DFT results

YAgOSe in R-3m | r2SCAN+rVV10 | m_h* (harmonic average over directions) 0.958 mₑ
Ca4PbO5 in I4 | DFT-PBEsol (remark: doubtful) | m_h* (harmonic average over directions) 0.465 mₑ